DFT results

formula & method & shortest film–substrate distance [Å] & interface dipole [eV] \\
\hline
Im-3m Nb(110) on Fm-3m SrF2(110), fit 2 & r²SCAN+rVV10 & 2.13 & 2.56 \\
I4_1md NbP (101)/F-43m InP (110) & r²SCAN+rVV10 & 2.50 & 0.0169 \\
P-6m2 WC(10-10) on R-3m CuGaO2(01-12) & r²SCAN+rVV10 & 2.05 & 0.608 \\
Pm-3m NiAl (110)/I-42d AgGaTe2 (110) & r²SCAN+rVV10 & 2.31 & 0.515 \\
P41212 Ti5Si4(001) on I4/mmm Ba2SnO4(001) & r²SCAN+rVV10 & 1.71 & 2.76 \\
Fm-3m ScAs (100)/I4_122 CdAs2 (100) & r²SCAN+rVV10 & 2.60 & 0.00724 \\
P6_3/mmc Ti (0001)/P6_3mc MgTe (10-10), fit 2 & r²SCAN+rVV10 & 2.85 & 0.745 \\
Pnma Ir3Si4 (100)/Pbam PbZrO3 (011) & r²SCAN+rVV10 & 1.61 & 0.473 \\